Relaxed structures from a DFT study of a neutral Te atom on Si's site in clean Si(001)-2×1, with its top layer of Ge

They can include metastable forms and reference structures, such as a clean host or a free molecule. Learned potentials proposed many of the starting structures, and made any amorphous part.

A slab (Ge16H32Si207Te), relaxed in r2SCAN+rVV10 with the first 64 atoms held:
256
Lattice="15.3748 0 0 0 15.3748 0 0 0 32.5" pbc="T T F"
H 1.133 1.922 6
H 2.711 1.922 6
H 4.977 1.922 6
H 6.554 1.922 6
H 8.82 1.922 6
H 10.398 1.922 6
H 12.664 1.922 6
H 14.242 1.922 6
H 1.133 5.766 6
H 2.711 5.766 6
H 4.977 5.766 6
H 6.554 5.766 6
H 8.82 5.766 6
H 10.398 5.766 6
H 12.664 5.766 6
H 14.242 5.766 6
H 1.133 9.609 6
H 2.711 9.609 6
H 4.977 9.609 6
H 6.554 9.609 6
H 8.82 9.609 6
H 10.398 9.609 6
H 12.664 9.609 6
H 14.242 9.609 6
H 1.133 13.453 6
H 2.711 13.453 6
H 4.977 13.453 6
H 6.554 13.453 6
H 8.82 13.453 6
H 10.398 13.453 6
H 12.664 13.453 6
H 14.242 13.453 6
Si 0 1.922 6.968
Si 3.844 1.922 6.968
Si 7.687 1.922 6.968
Si 11.531 1.922 6.968
Si 0 5.766 6.968
Si 3.844 5.766 6.968
Si 7.687 5.766 6.968
Si 11.531 5.766 6.968
Si 0 9.609 6.968
Si 3.844 9.609 6.968
Si 7.687 9.609 6.968
Si 11.531 9.609 6.968
Si 0 13.453 6.968
Si 3.844 13.453 6.968
Si 7.687 13.453 6.968
Si 11.531 13.453 6.968
Si 0 0 8.327
Si 3.844 0 8.327
Si 7.687 0 8.327
Si 11.531 0 8.327
Si 0 3.844 8.327
Si 3.844 3.844 8.327
Si 7.687 3.844 8.327
Si 11.531 3.844 8.327
Si 0 7.687 8.327
Si 3.844 7.687 8.327
Si 7.687 7.687 8.327
Si 11.531 7.687 8.327
Si 0 11.531 8.327
Si 3.844 11.531 8.327
Si 7.687 11.531 8.327
Si 11.531 11.531 8.327
Si 1.922 3.842 9.682
Si 5.765 3.842 9.686
Si 9.609 3.841 9.681
Si 13.453 3.842 9.687
Si 1.922 7.688 9.682
Si 5.766 7.689 9.686
Si 9.609 7.689 9.681
Si 13.453 7.688 9.687
Si 1.921 11.534 9.681
Si 5.766 11.533 9.687
Si 9.609 11.533 9.682
Si 13.453 11.534 9.686
Si 1.921 15.372 9.681
Si 5.766 15.373 9.687
Si 9.609 15.373 9.682
Si 13.454 15.372 9.687
Si 1.917 1.919 11.036
Si 5.764 1.92 11.048
Si 9.611 1.92 11.038
Si 13.457 1.919 11.046
Si 1.918 5.765 11.037
Si 5.761 5.766 11.044
Si 9.613 5.765 11.034
Si 13.457 5.765 11.047
Si 1.918 9.612 11.036
Si 5.764 9.611 11.047
Si 9.611 9.611 11.037
Si 13.458 9.612 11.045
Si 1.921 13.453 11.041
Si 9.61 13.453 11.042
Si 5.765 13.453 11.052
Si 13.454 13.453 11.051
Si 0.006 1.918 12.406
Si 3.833 1.91 12.398
Si 7.693 1.913 12.401
Si 11.529 1.91 12.397
Si 0.006 5.765 12.407
Si 3.836 5.765 12.4
Si 7.693 5.765 12.391
Si 11.527 5.765 12.399
Si 0.007 9.613 12.406
Si 3.834 9.62 12.397
Si 7.694 9.619 12.4
Si 11.531 9.621 12.396
Si 0.006 13.452 12.406
Si 3.837 13.453 12.406
Si 7.693 13.453 12.405
Si 11.526 13.453 12.405
Si 3.815 3.836 13.749
Si 7.699 3.846 13.749
Si 11.545 3.836 13.749
Si 3.813 7.694 13.75
Si 7.696 7.686 13.746
Si 11.543 7.695 13.746
Si 0.011 3.841 13.764
Si 0.009 7.689 13.762
Si 0.011 11.532 13.768
Si 3.832 11.533 13.768
Si 7.698 11.533 13.77
Si 11.528 11.533 13.767
Si 0.008 15.372 13.767
Si 3.829 15.372 13.77
Si 7.694 15.372 13.769
Si 11.524 15.372 13.769
Si 5.759 3.796 15.074
Si 9.621 3.796 15.115
Si 13.459 3.836 15.112
Si 5.757 7.734 15.074
Si 9.617 7.738 15.11
Si 13.457 7.693 15.111
Si 1.923 11.533 15.15
Si 5.766 11.538 15.106
Si 9.614 11.539 15.144
Si 13.457 11.534 15.111
Si 5.762 15.367 15.107
Si 9.607 15.367 15.145
Si 13.454 15.37 15.11
Si 1.92 3.835 15.152
Si 1.915 7.693 15.151
Si 1.917 15.37 15.15
Si 5.557 5.765 16.319
Si 9.82 5.77 16.372
Si 1.916 1.915 16.52
Si 5.75 1.908 16.473
Si 9.624 1.907 16.528
Si 13.459 1.915 16.464
Si 1.901 5.764 16.51
Si 13.472 5.765 16.452
Si 1.915 9.613 16.518
Si 5.748 9.623 16.471
Si 9.625 9.623 16.524
Si 13.459 9.613 16.463
Si 1.919 13.451 16.523
Si 5.761 13.452 16.47
Si 9.613 13.453 16.526
Si 13.455 13.452 16.466
Si 7.658 1.864 17.836
Si 7.658 9.659 17.83
Si 3.861 1.907 17.859
Si 11.572 1.907 17.856
Si 15.346 1.916 17.858
Si 3.823 5.765 17.886
Te 7.656 5.761 17.867
Si 11.613 5.768 17.888
Si 15.345 5.761 17.866
Si 3.86 9.619 17.857
Si 11.571 9.62 17.856
Si 15.345 9.612 17.857
Si 7.658 13.447 17.851
Si 15.345 13.448 17.857
Si 3.868 13.453 17.856
Si 11.564 13.455 17.855
Si 3.865 3.825 19.216
Si 11.576 3.825 19.212
Si 15.319 3.835 19.222
Si 3.892 7.703 19.223
Si 11.6 7.706 19.225
Si 15.346 7.69 19.212
Si 3.867 11.536 19.219
Si 7.629 11.548 19.239
Si 11.564 11.537 19.216
Si 15.317 11.53 19.223
Si 7.656 15.346 19.233
Si 3.896 15.366 19.229
Si 11.589 15.367 19.228
Si 15.344 15.369 19.214
Si 7.64 3.609 19.403
Si 7.67 7.911 19.386
Si 1.906 3.838 20.502
Si 9.654 3.835 20.546
Si 1.927 7.686 20.499
Si 9.671 7.695 20.549
Si 1.905 11.529 20.497
Si 9.604 11.536 20.495
Si 1.929 15.369 20.496
Si 9.625 15.368 20.498
Si 5.691 3.827 20.723
Si 13.439 3.839 20.674
Si 5.74 7.693 20.718
Si 13.484 7.687 20.675
Si 5.733 11.533 20.673
Si 13.431 11.531 20.668
Si 5.779 15.365 20.675
Si 13.477 15.371 20.668
Si 1.919 1.912 21.832
Si 1.922 5.762 21.828
Si 1.92 9.609 21.83
Si 1.916 13.449 21.832
Si 9.606 13.452 21.837
Si 9.615 1.896 21.855
Si 9.6 5.764 21.864
Si 9.608 9.639 21.857
Si 5.754 1.893 22.092
Si 13.454 1.914 22.062
Si 5.766 5.761 22.092
Si 13.453 5.762 22.059
Si 5.753 9.63 22.089
Si 13.451 9.612 22.061
Si 5.759 13.448 22.071
Si 13.45 13.451 22.059
Si 3.745 1.776 23.337
Si 11.46 1.781 23.33
Si 0.08 2.046 23.318
Si 7.769 2.038 23.33
Si 0.082 5.636 23.314
Si 7.767 5.633 23.343
Si 3.75 5.888 23.329
Si 11.457 5.885 23.328
Si 3.746 9.479 23.335
Si 11.457 9.485 23.333
Si 0.078 9.734 23.32
Si 7.764 9.735 23.333
Si 0.076 13.325 23.315
Si 7.766 13.317 23.321
Si 3.752 13.578 23.323
Si 11.449 13.577 23.316
Ge 2.906 3.835 24.139
Ge 10.607 3.834 24.133
Ge 0.927 7.685 24.132
Ge 8.61 7.687 24.144
Ge 2.902 11.532 24.14
Ge 10.599 11.534 24.136
Ge 0.918 15.371 24.143
Ge 8.616 15.362 24.137
Ge 0.535 3.842 24.921
Ge 8.241 3.83 24.932
Ge 3.295 7.681 24.936
Ge 10.982 7.685 24.923
Ge 0.53 11.531 24.921
Ge 8.23 11.531 24.932
Ge 3.285 15.36 24.939
Ge 10.983 15.362 24.925

A slab (Ge16H32Si207Te), relaxed in r2SCAN+rVV10 with the first 64 atoms held:
256
Lattice="15.3748 0 0 0 15.3748 0 0 0 32.5" pbc="T T F"
H 1.133 1.922 6
H 2.711 1.922 6
H 4.977 1.922 6
H 6.554 1.922 6
H 8.82 1.922 6
H 10.398 1.922 6
H 12.664 1.922 6
H 14.242 1.922 6
H 1.133 5.766 6
H 2.711 5.766 6
H 4.977 5.766 6
H 6.554 5.766 6
H 8.82 5.766 6
H 10.398 5.766 6
H 12.664 5.766 6
H 14.242 5.766 6
H 1.133 9.609 6
H 2.711 9.609 6
H 4.977 9.609 6
H 6.554 9.609 6
H 8.82 9.609 6
H 10.398 9.609 6
H 12.664 9.609 6
H 14.242 9.609 6
H 1.133 13.453 6
H 2.711 13.453 6
H 4.977 13.453 6
H 6.554 13.453 6
H 8.82 13.453 6
H 10.398 13.453 6
H 12.664 13.453 6
H 14.242 13.453 6
Si 0 1.922 6.968
Si 3.844 1.922 6.968
Si 7.687 1.922 6.968
Si 11.531 1.922 6.968
Si 0 5.766 6.968
Si 3.844 5.766 6.968
Si 7.687 5.766 6.968
Si 11.531 5.766 6.968
Si 0 9.609 6.968
Si 3.844 9.609 6.968
Si 7.687 9.609 6.968
Si 11.531 9.609 6.968
Si 0 13.453 6.968
Si 3.844 13.453 6.968
Si 7.687 13.453 6.968
Si 11.531 13.453 6.968
Si 0 0 8.327
Si 3.844 0 8.327
Si 7.687 0 8.327
Si 11.531 0 8.327
Si 0 3.844 8.327
Si 3.844 3.844 8.327
Si 7.687 3.844 8.327
Si 11.531 3.844 8.327
Si 0 7.687 8.327
Si 3.844 7.687 8.327
Si 7.687 7.687 8.327
Si 11.531 7.687 8.327
Si 0 11.531 8.327
Si 3.844 11.531 8.327
Si 7.687 11.531 8.327
Si 11.531 11.531 8.327
Si 1.922 0 9.684
Si 5.765 0.001 9.689
Si 9.61 -0.001 9.684
Si 13.453 0 9.689
Si 1.922 3.841 9.684
Si 5.762 3.826 9.681
Si 9.613 3.826 9.676
Si 13.454 3.841 9.691
Si 1.922 7.688 9.687
Si 5.766 7.688 9.683
Si 9.608 7.687 9.68
Si 13.452 7.687 9.693
Si 1.922 11.535 9.684
Si 9.613 11.548 9.677
Si 13.453 11.532 9.691
Si 5.762 11.551 9.679
Si 1.921 1.92 11.044
Si 1.915 5.763 11.042
Si 5.723 5.755 11.025
Si 9.652 5.754 11.017
Si 1.914 9.612 11.041
Si 5.72 9.623 11.021
Si 9.65 9.619 11.018
Si 1.921 13.455 11.044
Si 5.764 1.917 11.06
Si 9.616 1.916 11.05
Si 13.457 1.92 11.054
Si 13.459 5.763 11.053
Si 13.458 9.609 11.053
Si 5.763 13.458 11.06
Si 9.615 13.458 11.051
Si 13.457 13.454 11.055
Si 7.69 5.536 12.26
Si 7.685 9.844 12.254
Si 0.008 1.92 12.412
Si 3.835 1.916 12.412
Si 7.696 1.904 12.409
Si 11.533 1.916 12.413
Si 0.008 5.763 12.417
Si 3.824 5.752 12.417
Si 11.538 5.754 12.42
Si 0.006 9.612 12.416
Si 3.824 9.623 12.415
Si 11.538 9.619 12.42
Si 0.008 13.454 12.413
Si 3.834 13.458 12.413
Si 7.696 13.473 12.41
Si 11.532 13.457 12.413
Si 0.015 0 13.776
Si 3.837 0 13.779
Si 7.703 0.001 13.789
Si 11.531 -0.001 13.78
Si 0.01 3.839 13.774
Si 3.826 3.833 13.778
Si 7.699 3.792 13.807
Si 11.532 3.833 13.78
Si 0.017 7.687 13.771
Si 3.791 7.688 13.753
Te 7.714 7.69 13.787
Si 11.581 7.686 13.762
Si 0.01 11.534 13.774
Si 3.826 11.541 13.779
Si 11.531 11.54 13.779
Si 7.697 11.583 13.807
Si 5.768 0.001 15.121
Si 13.462 0 15.121
Si 5.753 3.83 15.122
Si 13.46 3.838 15.124
Si 13.482 7.688 15.135
Si 5.753 11.543 15.123
Si 13.46 11.535 15.124
Si 1.926 0 15.16
Si 1.916 3.839 15.163
Si 9.624 3.831 15.166
Si 1.913 7.687 15.171
Si 1.916 11.535 15.162
Si 9.623 11.541 15.164
Si 9.622 15.373 15.162
Si 5.542 7.69 15.289
Si 9.878 7.681 15.361
Si 1.925 1.918 16.533
Si 5.768 1.914 16.484
Si 9.619 1.913 16.541
Si 13.46 1.918 16.477
Si 5.763 5.719 16.516
Si 1.926 5.759 16.531
Si 13.463 5.759 16.477
Si 1.925 9.615 16.532
Si 13.462 9.616 16.477
Si 5.762 9.657 16.518
Si 1.924 13.456 16.531
Si 5.767 13.46 16.483
Si 9.618 13.458 16.539
Si 13.46 13.455 16.477
Si 9.633 5.712 16.584
Si 9.631 9.656 16.582
Si 3.873 1.921 17.869
Si 7.664 1.919 17.867
Si 11.572 1.92 17.871
Si 15.351 1.918 17.868
Si 3.861 5.755 17.886
Si 7.666 5.764 17.885
Si 11.592 5.75 17.893
Si 15.353 5.762 17.869
Si 3.859 9.622 17.889
Si 7.665 9.608 17.885
Si 11.59 9.624 17.893
Si 15.352 9.61 17.869
Si 3.872 13.456 17.867
Si 7.664 13.453 17.865
Si 11.571 13.454 17.869
Si 15.351 13.454 17.866
Si 3.876 0 19.227
Si 11.567 -0.001 19.228
Si 3.906 3.832 19.244
Si 7.669 3.835 19.233
Si 15.355 3.839 19.227
Si 3.878 7.688 19.23
Si 7.634 7.686 19.243
Si 11.568 7.687 19.232
Si 15.32 7.686 19.229
Si 3.904 11.546 19.245
Si 7.667 11.538 19.231
Si 11.609 11.546 19.249
Si 15.353 11.534 19.226
Si 7.633 15.373 19.232
Si 15.319 15.373 19.232
Si 11.612 3.828 19.25
Si 1.909 0 20.499
Si 9.599 -0.001 20.497
Si 1.94 3.839 20.506
Si 9.637 3.841 20.503
Si 1.909 7.687 20.499
Si 9.604 7.687 20.505
Si 1.938 11.536 20.507
Si 9.635 11.534 20.502
Si 5.747 -0.001 20.676
Si 5.797 3.841 20.682
Si 13.495 3.836 20.691
Si 5.745 7.687 20.682
Si 13.439 7.686 20.681
Si 5.796 11.534 20.681
Si 13.494 11.536 20.69
Si 13.437 15.373 20.68
Si 1.927 1.917 21.843
Si 9.619 1.918 21.837
Si 1.927 5.765 21.835
Si 9.618 5.762 21.837
Si 1.929 9.61 21.836
Si 9.617 9.611 21.837
Si 1.925 13.457 21.841
Si 9.617 13.455 21.836
Si 5.774 1.919 22.07
Si 13.467 1.915 22.078
Si 5.774 5.763 22.07
Si 13.463 5.764 22.072
Si 5.774 9.611 22.069
Si 13.463 9.609 22.071
Si 5.773 13.455 22.07
Si 13.465 13.456 22.078
Si 0.091 1.783 23.341
Si 7.777 1.791 23.328
Si 11.46 2.047 23.329
Si 3.772 2.05 23.33
Si 3.77 5.638 23.327
Si 11.46 5.636 23.329
Si 0.09 5.891 23.332
Si 7.776 5.893 23.329
Si 0.089 9.477 23.333
Si 7.775 9.482 23.329
Si 3.771 9.74 23.327
Si 11.459 9.738 23.328
Si 3.771 13.328 23.328
Si 11.458 13.325 23.329
Si 0.091 13.585 23.34
Si 7.776 13.584 23.329
Ge 10.605 -0.001 24.144
Ge 0.942 3.838 24.143
Ge 8.629 3.842 24.139
Ge 2.919 7.69 24.14
Ge 10.605 7.687 24.139
Ge 0.944 11.528 24.14
Ge 8.629 11.531 24.139
Ge 2.922 0.002 24.15
Ge 8.232 -0.001 24.938
Ge 3.316 3.846 24.935
Ge 11.002 3.842 24.934
Ge 0.548 7.683 24.939
Ge 8.232 7.687 24.934
Ge 3.318 11.533 24.935
Ge 11.002 11.531 24.936
Ge 0.553 15.371 24.953

A slab (Ge16H32Si207Te), relaxed in r2SCAN+rVV10 with the first 64 atoms held:
256
Lattice="15.3748 0 0 0 15.3748 0 0 0 32.5" pbc="T T F"
H 1.133 1.922 6
H 2.711 1.922 6
H 4.977 1.922 6
H 6.554 1.922 6
H 8.82 1.922 6
H 10.398 1.922 6
H 12.664 1.922 6
H 14.242 1.922 6
H 1.133 5.766 6
H 2.711 5.766 6
H 4.977 5.766 6
H 6.554 5.766 6
H 8.82 5.766 6
H 10.398 5.766 6
H 12.664 5.766 6
H 14.242 5.766 6
H 1.133 9.609 6
H 2.711 9.609 6
H 4.977 9.609 6
H 6.554 9.609 6
H 8.82 9.609 6
H 10.398 9.609 6
H 12.664 9.609 6
H 14.242 9.609 6
H 1.133 13.453 6
H 2.711 13.453 6
H 4.977 13.453 6
H 6.554 13.453 6
H 8.82 13.453 6
H 10.398 13.453 6
H 12.664 13.453 6
H 14.242 13.453 6
Si 0 1.922 6.968
Si 3.844 1.922 6.968
Si 7.687 1.922 6.968
Si 11.531 1.922 6.968
Si 0 5.766 6.968
Si 3.844 5.766 6.968
Si 7.687 5.766 6.968
Si 11.531 5.766 6.968
Si 0 9.609 6.968
Si 3.844 9.609 6.968
Si 7.687 9.609 6.968
Si 11.531 9.609 6.968
Si 0 13.453 6.968
Si 3.844 13.453 6.968
Si 7.687 13.453 6.968
Si 11.531 13.453 6.968
Si 0 0 8.327
Si 3.844 0 8.327
Si 7.687 0 8.327
Si 11.531 0 8.327
Si 0 3.844 8.327
Si 3.844 3.844 8.327
Si 7.687 3.844 8.327
Si 11.531 3.844 8.327
Si 0 7.687 8.327
Si 3.844 7.687 8.327
Si 7.687 7.687 8.327
Si 11.531 7.687 8.327
Si 0 11.531 8.327
Si 3.844 11.531 8.327
Si 7.687 11.531 8.327
Si 11.531 11.531 8.327
Si 1.922 0 9.684
Si 5.765 0.001 9.69
Si 9.61 -0.001 9.684
Si 13.453 0 9.689
Si 1.922 3.841 9.685
Si 5.762 3.826 9.681
Si 9.613 3.825 9.675
Si 13.453 3.84 9.69
Si 1.922 7.688 9.687
Si 5.766 7.688 9.684
Si 9.609 7.687 9.679
Si 13.453 7.687 9.693
Si 1.921 11.535 9.685
Si 9.613 11.548 9.676
Si 13.453 11.533 9.691
Si 5.762 11.55 9.68
Si 1.92 1.92 11.044
Si 1.916 5.764 11.042
Si 5.723 5.755 11.026
Si 9.653 5.753 11.014
Si 1.915 9.612 11.042
Si 5.721 9.622 11.023
Si 9.651 9.62 11.017
Si 1.92 13.455 11.044
Si 5.763 1.917 11.061
Si 9.614 1.917 11.051
Si 13.456 1.92 11.055
Si 13.46 5.763 11.052
Si 13.458 9.61 11.053
Si 5.762 13.458 11.061
Si 9.613 13.457 11.05
Si 13.455 13.454 11.054
Si 7.694 5.53 12.254
Si 7.689 9.846 12.254
Si 0.007 1.92 12.413
Si 3.834 1.917 12.412
Si 7.694 1.903 12.41
Si 11.531 1.916 12.414
Si 0.007 5.762 12.416
Si 3.824 5.754 12.417
Si 11.538 5.754 12.417
Si 0.006 9.612 12.416
Si 3.824 9.622 12.417
Si 11.537 9.62 12.419
Si 0.007 13.454 12.413
Si 3.833 13.459 12.413
Si 7.694 13.472 12.41
Si 11.53 13.458 12.413
Si 0.008 -0.001 13.776
Si 3.829 0 13.78
Si 7.695 0 13.789
Si 11.523 -0.001 13.78
Si 0.013 3.84 13.775
Si 3.828 3.835 13.778
Si 7.701 3.792 13.807
Si 11.534 3.834 13.779
Si 0.009 7.687 13.771
Si 3.781 7.688 13.757
Te 7.701 7.688 13.785
Si 11.571 7.686 13.76
Si 0.013 11.534 13.775
Si 3.828 11.541 13.778
Si 11.534 11.541 13.779
Si 7.699 11.584 13.807
Si 5.758 0.001 15.122
Si 13.453 -0.001 15.122
Si 5.756 3.832 15.122
Si 13.463 3.839 15.124
Si 13.472 7.687 15.133
Si 5.755 11.544 15.124
Si 13.463 11.535 15.124
Si 1.917 0 15.161
Si 9.612 -0.001 15.162
Si 1.921 3.84 15.163
Si 9.628 3.831 15.165
Si 1.901 7.687 15.172
Si 1.92 11.536 15.163
Si 9.627 11.542 15.164
Si 5.527 7.691 15.298
Si 9.858 7.683 15.348
Si 1.921 1.919 16.533
Si 5.764 1.916 16.484
Si 9.615 1.914 16.54
Si 13.456 1.918 16.477
Si 5.756 5.72 16.518
Si 1.921 5.759 16.534
Si 13.459 5.759 16.477
Si 1.92 9.615 16.532
Si 13.458 9.615 16.477
Si 5.755 9.658 16.52
Si 1.921 13.456 16.534
Si 5.763 13.461 16.484
Si 9.613 13.459 16.541
Si 13.456 13.455 16.478
Si 9.626 5.715 16.581
Si 9.625 9.655 16.578
Si 3.869 1.919 17.869
Si 7.66 1.922 17.866
Si 11.567 1.917 17.87
Si 15.347 1.921 17.867
Si 3.855 5.757 17.89
Si 7.66 5.762 17.886
Si 11.586 5.754 17.892
Si 15.348 5.76 17.871
Si 3.852 9.619 17.89
Si 7.66 9.612 17.884
Si 11.584 9.619 17.89
Si 15.347 9.613 17.87
Si 3.869 13.457 17.871
Si 7.659 13.453 17.867
Si 11.567 13.456 17.87
Si 15.347 13.452 17.868
Si 3.904 0.001 19.235
Si 7.661 0 19.227
Si 11.596 0 19.235
Si 15.349 0 19.226
Si 3.866 3.832 19.241
Si 7.629 3.834 19.24
Si 11.571 3.83 19.243
Si 15.315 3.839 19.234
Si 3.905 7.688 19.239
Si 7.662 7.687 19.238
Si 11.597 7.687 19.239
Si 15.349 7.687 19.224
Si 3.864 11.544 19.242
Si 7.627 11.539 19.239
Si 11.569 11.543 19.243
Si 15.315 11.534 19.234
Si 1.938 0.001 20.502
Si 9.628 -0.001 20.498
Si 1.9 3.84 20.508
Si 9.597 3.84 20.504
Si 1.937 7.688 20.502
Si 9.631 7.686 20.505
Si 1.899 11.538 20.51
Si 9.596 11.533 20.503
Si 5.792 0 20.678
Si 13.482 -0.001 20.681
Si 5.742 3.841 20.684
Si 13.439 3.837 20.69
Si 5.789 7.687 20.685
Si 13.483 7.687 20.682
Si 5.741 11.533 20.683
Si 13.438 11.535 20.689
Si 1.918 1.919 21.842
Si 9.611 1.917 21.838
Si 1.921 5.766 21.839
Si 9.612 5.762 21.839
Si 1.922 9.611 21.837
Si 9.611 9.61 21.837
Si 1.919 13.46 21.846
Si 9.61 13.455 21.84
Si 5.767 1.919 22.073
Si 13.46 1.916 22.078
Si 5.767 5.763 22.072
Si 13.457 5.764 22.073
Si 5.767 9.611 22.072
Si 13.457 9.609 22.073
Si 5.768 13.455 22.072
Si 13.459 13.456 22.078
Si 3.764 1.793 23.331
Si 11.453 1.792 23.33
Si 0.083 2.043 23.34
Si 7.769 2.048 23.332
Si 0.082 5.634 23.335
Si 7.77 5.635 23.33
Si 3.764 5.895 23.331
Si 11.454 5.894 23.331
Si 3.764 9.482 23.33
Si 11.453 9.483 23.33
Si 0.084 9.733 23.333
Si 7.77 9.738 23.33
Si 0.082 13.326 23.343
Si 7.769 13.326 23.332
Si 3.766 13.584 23.331
Si 11.452 13.584 23.331
Ge 8.622 -0.001 24.148
Ge 2.91 3.844 24.144
Ge 10.6 3.844 24.141
Ge 0.937 7.683 24.147
Ge 8.622 7.686 24.141
Ge 2.914 11.533 24.144
Ge 10.599 11.534 24.142
Ge 0.936 15.371 24.162
Ge 3.315 0.002 24.941
Ge 10.996 0.001 24.939
Ge 0.538 3.841 24.942
Ge 8.227 3.842 24.937
Ge 3.311 7.689 24.938
Ge 10.996 7.689 24.936
Ge 0.542 11.526 24.941
Ge 8.226 11.531 24.937
